formula & space group & theory & calculated widest gap near the Fermi level [eV] & calculated gap between filled and empty levels [eV] \\
\hline
tetragonal BaCuN & P4$_{2}$/mmc & HSE06 hybrid DFT & 0.277 & 0.277 \\